{"compound": "c-Si", "system": "Cd_i defect, in its lowest form at each charge", "method": "r²SCAN", "elastic dipole P at charge +2, Fermi level at the valence band maximum, with Pij = P δij (positive for expansion of the host) [eV]": 11.9}
{"compound": "Cu", "space_group": "Fm-3m", "system": "Nb_Cu defect", "method": "RPBE", "remark": "the same calculation in PBEsol missed its lab check", "isotropic elastic dipole (positive for lattice expansion) [eV]": 6.0}